bare (001) surface of monoclinic HfO2, surface Hf atom (bonded to 4 O, and to 2 O of the adsorbate; 0.8 Å below the adsorbate-free surface's top heavy atom) beside intact adsorbed Mo(CO)6, adsorbed at an areal density of 0.95/nm² | r²SCAN+rVV10 (remark: the surface is metastable, as it has a lower form; a bond of the surface opens) | shortest bond length Hf-O: 1.92 Å | longest bond length Hf-O: 2.13 Å | shortest bond length Hf-O (to the adsorbate): 2.22 Å | longest bond length Hf-O (to the adsorbate): 2.34 Å